Computed values

- ordered Hf0.5Ti0.5Ga2 (space group #119): DFT-r2SCAN modulus of rigidity 74 GPa, modulus of elasticity in tension 183 GPa
- Ba2CuO(PO4) (space group #57): DFT-r2SCAN modulus of rigidity 26 GPa, modulus of elasticity in tension 68 GPa
- Ti4W8Au3 (space group #107): DFT-r2SCAN modulus of rigidity 86 GPa, modulus of elasticity in tension 227 GPa
- Ni7PdAl2 (space group #83): DFT-r2SCAN modulus of rigidity 90 GPa, modulus of elasticity in tension 234 GPa
- Y2ThO4ClF (space group #164): DFT-r2SCAN modulus of rigidity 36 GPa, modulus of elasticity in tension 91 GPa
- CsLa2AgSe4 (space group #160): r2SCAN+rVV10 modulus of rigidity 9 GPa, modulus of elasticity in tension 26 GPa
- Nb7S2 (space group #139): r2SCAN+D4 modulus of rigidity 35 GPa, modulus of elasticity in tension 96 GPa
- BeSnAs2 (space group P-4m2): DFT-r2SCAN modulus of rigidity 45 GPa, modulus of elasticity in tension 111 GPa
- La4IrCu2Si3HCl (space group #156): DFT-PBEsol modulus of rigidity 36 GPa, modulus of elasticity in tension 94 GPa
- KTa(BO3)2 (space group #205): DFT-r2SCAN modulus of rigidity 36 GPa, modulus of elasticity in tension 94 GPa
- HfNi4Cu (space group R3m): DFT-r2SCAN modulus of rigidity 92 GPa, modulus of elasticity in tension 239 GPa
- Nb3ReOs (space group #166): DFT-r2SCAN modulus of rigidity 126 GPa, modulus of elasticity in tension 325 GPa
- SrLaMgSbO6 (space group #7): DFT-r2SCAN modulus of rigidity 81 GPa, modulus of elasticity in tension 203 GPa
- AgCo2O4 (space group #227): DFT-r2SCAN modulus of rigidity 25 GPa, modulus of elasticity in tension 71 GPa
- KLi2TaSi4O12 (space group #5): DFT-r2SCAN modulus of rigidity 32 GPa, modulus of elasticity in tension 84 GPa
- RbCuGaAlS4 (space group #15): DFT-r2SCAN modulus of rigidity 23 GPa, modulus of elasticity in tension 59 GPa